First-principles data

β-Si3N4(0001) with 6.0 NH2 and 6.0 NH per nm², surface N atom (bonded to 2 Si, and to Ga of the adsorbate; 1.4 Å below the adsorbate-free surface's top heavy atom) beside the adsorbed product of the step N-GaMe2* + NH3 → N-GaMe(NH2)* + CH4 (earlier: GaMe3 binds at N-H and loses Me as CH4), coverage 0.67 per nm²
functional: PBEsol ΔSCF on r²SCAN+rVV10 geometries
remark: its lab check passed, but had no case like this; the product may have lower forms
N 1s binding energy (referenced to the vacuum level of the adsorbate-free surface, calibrated to one measured line): 400.33 eV
N 1s core-level shift with respect to the substrate line: -0.22 eV

pristine CoSi2(111) terminated by a complete Si–Co–Si triple layer, N atom (bonded to 2 C and Si, and to Si of the surface; one of 2 alike) of intact adsorbed SiH(NMe2)3, 0.91 nm⁻² coverage
functional: RPBE ΔSCF on r²SCAN+rVV10 geometries
remark: its lab check passed, but had no case like this; at best metastable, as a reacted form is lower; the hole is probably overscreened in this small cell
BE(N 1s) relative to the Fermi edge with single-line experimental calibration: 400.17 eV

bare Ru(0001), N atom (bonded to 2 C and Zr) of intact adsorbed Zr(NMe2)4, coverage 0.99 per nm²
functional: RPBE ΔSCF on r²SCAN+rVV10 geometries
remark: its lab check passed, but had no case like this; the hole is probably overscreened in this small cell; a charge-transfer final state, so the main line may lie higher
BE(N 1s) relative to the Fermi edge with single-line experimental calibration: 397.87 eV

bare alpha-Al2O3 (0001), N atom (bonded to 2 C and Si) of intact adsorbed SiH(NMe2)3, 0.73 nm⁻² coverage
functional: HSE06 ΔSCF on r²SCAN+rVV10 geometries
remark: its lab check passed, but had no case like this
N 1s binding energy (referenced to the vacuum level of the adsorbate-free surface, calibrated to one measured line): 404.84 eV